Task: estimate the r2SCAN result for rhombohedral Zr2NbMoC4 (zirconium niobium molybdenum carbide) [R3m].
Answer: perceptual lightness L* 72, CIELAB red-green coordinate a* 2, CIELAB yellow-blue coordinate b* 6 and CIELAB chroma 6

Q: What does r2SCAN give for tetragonal ZrMo2Al4 intermetallic [I4/mmm]?
A: The perceptual lightness L* is 75, the CIELAB red-green coordinate a* is 1, the CIELAB yellow-blue coordinate b* is 6 and the CIELAB chroma is 6.

Task: estimate the r2SCAN result for orthorhombic Ta2Nb10InSn3 intermetallic [Pmmm].
Answer: perceptual lightness L* 79, CIELAB red-green coordinate a* 1, CIELAB yellow-blue coordinate b* 1 and CIELAB chroma 2

Q: What does r2SCAN give for tetragonal Pd9Au2Sb (palladium gold antimonide) [P4/mmm]?
A: The perceptual lightness L* is 83, the CIELAB red-green coordinate a* is 1, the CIELAB yellow-blue coordinate b* is 4 and the CIELAB chroma is 4.

Q: What does r2SCAN give for trigonal C3Ga2N3Zr8 [P-3m1]?
A: The perceptual lightness L* is 79, the CIELAB red-green coordinate a* is -2, the CIELAB yellow-blue coordinate b* is 8 and the CIELAB chroma is 9.

Task: estimate the r2SCAN result for orthorhombic TaCoPd intermetallic [Cmcm].
Answer: perceptual lightness L* 78, CIELAB red-green coordinate a* 1, CIELAB yellow-blue coordinate b* 0.00 and CIELAB chroma 1

Task: estimate the r2SCAN result for Bi3ScO7 [C2221].
Answer: perceptual lightness L* 52, CIELAB red-green coordinate a* -3, CIELAB yellow-blue coordinate b* 9 and CIELAB chroma 10

Task: estimate the r2SCAN result for tetragonal V5W4Fe intermetallic [P4/mmm].
Answer: perceptual lightness L* 80, CIELAB red-green coordinate a* 1, CIELAB yellow-blue coordinate b* 3 and CIELAB chroma 3

Q: What does r2SCAN give for monoclinic Pd8Au2Te (palladium gold telluride) [C2/m]?
A: The perceptual lightness L* is 83, the CIELAB red-green coordinate a* is 0.00, the CIELAB yellow-blue coordinate b* is 4 and the CIELAB chroma is 4.

Task: estimate the r2SCAN result for tetragonal Sc3CoNi2 intermetallic [P4/mmm].
Answer: perceptual lightness L* 68, CIELAB red-green coordinate a* 2, CIELAB yellow-blue coordinate b* -3 and CIELAB chroma 3

Q: What does r2SCAN give for orthorhombic Pd5Zn intermetallic [Cmmm]?
A: The perceptual lightness L* is 85, the CIELAB red-green coordinate a* is 1, the CIELAB yellow-blue coordinate b* is 4 and the CIELAB chroma is 4.

Task: estimate the r2SCAN result for orthorhombic CPZr3 [Cmcm].
Answer: perceptual lightness L* 75, CIELAB red-green coordinate a* 2, CIELAB yellow-blue coordinate b* 4 and CIELAB chroma 4